Calculated properties

Q: What does MACE-MPA-0 (machine-learned potential) give for Ta2Mo2CN (P-3m1)?
A: The formation energy per atom is -0.36 eV/atom.

Q: What does r²SCAN give for the (110) face of silver aluminium oxide (I4̄2d) (7.0 Å thick film)?
A: The γ_surf is 1.52 J/m².

Task: estimate the r2SCAN+SOC result for a Ge_Ga center (5-fold site) in ScPdGa₄ (P2₁/m) (1 out of 16).
Answer: average DOS within approximately ±0.4 eV of the Fermi level 0.291 states/eV per atom

Task: estimate the HSEsol result for the (010) face of Sc₄BBrCl₄ (C2/m) (3.6 Å thick film).
Answer: calculated minimum vertical band gap 0.964 eV